First-principles data

Formula  Symmetry  Theory  Result
LaMg₂AuGa  I4mm  r2SCAN meta-GGA  resistivity times mean free path along worst axis 15.8 ×10⁻¹⁶ Ω m²
Y4NiSb  P21/m  r2SCAN meta-GGA  resistivity times mean free path along worst axis 45.0 ×10⁻¹⁶ Ω m²; spin polarisation of current 20 %
MgAl2Ge2  P-3m1  r2SCAN meta-GGA  resistivity times mean free path along worst axis 146 ×10⁻¹⁶ Ω m²
Hf2Fe2Ir2ZnAl  P-4m2  r2SCAN meta-GGA  resistivity times mean free path along worst axis 153 ×10⁻¹⁶ Ω m²
Sn₅SbSe₇  Cmcm  r²SCAN+rVV10  resistivity times mean free path along worst axis 53.7 ×10⁻¹⁶ Ω m²
WPt5Cu2  I4/mmm  r2SCAN meta-GGA  resistivity times mean free path along worst axis 12.9 ×10⁻¹⁶ Ω m²
Sr₃Si₅  P6̄2m  r2SCAN meta-GGA  resistivity times mean free path along worst axis 38.3 ×10⁻¹⁶ Ω m²
Ba₂AuIn₇  P4mm  r2SCAN meta-GGA  resistivity times mean free path along worst axis 41.6 ×10⁻¹⁶ Ω m²
ErMnGe  Pnma  r2SCAN meta-GGA  resistivity times mean free path along worst axis 32.2 ×10⁻¹⁶ Ω m²
MnRu₃Al₂  Cmmm  r2SCAN meta-GGA  resistivity times mean free path along worst axis 20.8 ×10⁻¹⁶ Ω m²; spin polarisation of current -25 %
Mg₈Zn₃Ga₂  Cmmm  r2SCAN meta-GGA  resistivity times mean free path along worst axis 17.0 ×10⁻¹⁶ Ω m²
Ti₄NbN₂  R3̄m  r2SCAN meta-GGA  resistivity times mean free path along worst axis 41.9 ×10⁻¹⁶ Ω m²; spin polarisation of current -9 %
Mn3Ni4Zn  R-3m  r2SCAN meta-GGA  resistivity times mean free path along worst axis 11.6 ×10⁻¹⁶ Ω m²; spin polarisation of current 87 %
La₂RhZn₃Ge₄  P4̄m2  r2SCAN meta-GGA  resistivity times mean free path along worst axis 25.0 ×10⁻¹⁶ Ω m²
MoFe2GaN  P4/mmm  r2SCAN meta-GGA  resistivity times mean free path along worst axis 20.4 ×10⁻¹⁶ Ω m²; spin polarisation of current -61 %
Mg8Rh2Ag  Cmmm  r2SCAN meta-GGA  resistivity times mean free path along worst axis 19.8 ×10⁻¹⁶ Ω m²
RhPb₂  I4/mcm  r2SCAN meta-GGA  resistivity times mean free path along worst axis 20.7 ×10⁻¹⁶ Ω m²
CaRuRhC2  I-4m2  r2SCAN meta-GGA  resistivity times mean free path along worst axis 21.1 ×10⁻¹⁶ Ω m²
A-site-ordered perovskite BaLaCo₂O₆  P4/mmm  r²SCAN+U  resistivity times mean free path along worst axis 41.8 ×10⁻¹⁶ Ω m²
LaRh₂PtB  P4/mmm  r2SCAN meta-GGA  resistivity times mean free path along worst axis 70.3 ×10⁻¹⁶ Ω m²
Pd₃B  P6₃22  r2SCAN meta-GGA  resistivity times mean free path along worst axis 12.9 ×10⁻¹⁶ Ω m²
Sr₂Pt₃Al₄Ge  P4̄m2  r2SCAN meta-GGA  resistivity times mean free path along worst axis 60.2 ×10⁻¹⁶ Ω m²
Ca₃LuTi₄O₁₂  Pm  r²SCAN+U  resistivity times mean free path along worst axis 51.7 ×10⁻¹⁶ Ω m²; spin polarisation of current 100 %
La₉Sn₃N₂  P3̄m1  r2SCAN meta-GGA  resistivity times mean free path along worst axis 30.3 ×10⁻¹⁶ Ω m²; spin polarisation of current -22 %
Y₂Zr₃Rh₄  P2₁/c  r2SCAN meta-GGA  resistivity times mean free path along worst axis 35.4 ×10⁻¹⁶ Ω m²
Sc₂Ir₃Al  Cmmm  r2SCAN meta-GGA  resistivity times mean free path along worst axis 102 ×10⁻¹⁶ Ω m²
Gd₃PdAl₃Ge₂  P6̄2m  r2SCAN meta-GGA  resistivity times mean free path along worst axis 38.0 ×10⁻¹⁶ Ω m²
Nb₅GaGe₂  I4/mcm  r2SCAN meta-GGA  resistivity times mean free path along worst axis 23.0 ×10⁻¹⁶ Ω m²
Au8InGe2  C2/m  r2SCAN meta-GGA  resistivity times mean free path along worst axis 17.8 ×10⁻¹⁶ Ω m²
ScTi4Fe5  P4/mmm  r2SCAN meta-GGA  resistivity times mean free path along worst axis 26.8 ×10⁻¹⁶ Ω m²
Hf₂InC  R3m  r2SCAN meta-GGA  resistivity times mean free path along worst axis 185 ×10⁻¹⁶ Ω m²
CaPdGe₂  Immm  r2SCAN meta-GGA  resistivity times mean free path along worst axis 52.3 ×10⁻¹⁶ Ω m²